ScS [P63/mmc], (11-20) surface, 5.4 Å film by HSE06 => E_vac − E_F 2.71 eV